{"formula": "rearranged form of fluorinated β-Ga2O3(010), with terminal F and bridging F", "case": "recoil ejection of O from the surface, kick 50° from the outward normal at a random open azimuth to the O atom, which has 3 O-Ga bonds to the surface and lies 1.75 Å below the highest atom, 1.37 nm² cell at 0 K, one trajectory after a recoil of 12.45 eV", "xc": "r2SCAN molecular dynamics", "kinetic energy of the O along the normal (at 82.7 fs) [eV]": 0.60}